First-principles data

| compound | symmetry | case | functional | remark | result |
|---|---|---|---|---|---|
| 4H-SiC | P6$_{3}$mc, #186 | Mg$_{Si}$, 4H polytype, charge -1, spin 1/2, on the quasi-cubic site of Si, about Cs symmetry, nucleus: C with 4 Si at 1.87 to 1.90 Å, 6.4 Å from the atom with the most spin, mean of 2 alike | r2SCAN on HSE06 geometries | in a test radical the isotropic part was over 25% off the all-electron value | carbon-13 contact hyperfine coupling 4.47 MHz; dipolar ¹³C hyperfine coupling constant T (A∥ = a$_{iso}$ + 2T) 3.03 MHz |
| cubic diamond (C) | - | Si$_{C}$–S$_{C}$ center, charge -1, spin 1/2, about Cs symmetry, nucleus: C with 4 C at 1.51 to 1.55 Å, 5.3 Å from the atom with the most spin, mean of 2 alike | PBEsol on HSE06 geometries | - | carbon-13 contact hyperfine coupling 21.6 MHz; dipolar ¹³C hyperfine coupling constant T (A∥ = a$_{iso}$ + 2T) 0.90 MHz; net unpaired spin inside the atomic Voronoi polyhedron 0.011 electrons |
| β-Ga$_{2}$O$_{3}$ | - | C$_{O}$, charge -1, spin 1/2, on the O site with 3 Ga at a mean 1.87 Å, about Cs symmetry, nucleus: C with 3 Ga at 1.87 to 1.90 Å, part of the defect and with the most spin | DD-PBE0 on HSE06 geometries | - | carbon-13 contact hyperfine coupling 82.5 MHz; dipolar ¹³C hyperfine coupling constant T (A∥ = a$_{iso}$ + 2T) 69.5 MHz; net unpaired spin inside the atomic Voronoi polyhedron 0.810 electrons |
| sapphire (Al$_{2}$O$_{3}$) | - | Ga$_{Al}$–C$_{O}$ center, charge +3, spin 1/2, about C1 symmetry, nucleus: C with 2 O at 1.40 to 1.42 Å, 1 Ga at 2.12 Å and 1 Al at 2.16 Å, part of the defect and with the most spin | DD-PBE0 on HSE06 geometries | - | carbon-13 contact hyperfine coupling 102 MHz; dipolar ¹³C hyperfine coupling constant T (A∥ = a$_{iso}$ + 2T) 70.3 MHz; net unpaired spin inside the atomic Voronoi polyhedron 0.599 electrons |